According to r²SCAN, La,Ti-codoped polar orthorhombic (Pca2_1) HfO₂ with La on 12.5% and Ti on 6.25% of the cation sites and compensating vacancies on 3.12% of the O sites (σ = 0, single SQS configuration, Hf₂₆La₄Ti₂O₆₂) (remark: not checked against measurements; the polar phase is strongly distorted) has an orientationally averaged ε_∞ of 4.71.

At the PBEsol level, tetragonal P42/nmc Hf₀.₅Zr₀.₅O₂ with Ti substituting 6.25% of the cations (+2% biaxial strain relative to the polar phase's (111) plane, lowest-energy orientation for this phase, one Hf₁₅Zr₁₅Ti₂O₆₄ SQS cell) (remark: not checked against measurements; the tetragonal cell is distorted, and is tetragonal only on average) shows an orientationally averaged ε_∞ of 5.40.

According to r2SCAN+rVV10, tetragonal (P42/nmc) HfO2 with Mn on 3.12% of the cation sites and compensating vacancies on 1.56% of the O sites (stress-free, one quasi-random Hf31MnO63 cell) (remark: not checked against measurements; the cell is held, and may deform if free) has an orientationally averaged ε_∞ of 4.73.

According to LDA, t-phase (P42/nmc) HfO₂ with Al and Sc dopants on 6.25% and 6.25% of the cation sites and compensating vacancies on 3.12% of the O sublattice (σ = 0, single SQS configuration, Hf₂₈Al₂Sc₂O₆₂) (remark: not checked against measurements; the tetragonal cell is distorted, and is tetragonal only on average) has an orientationally averaged ε_∞ of 5.02.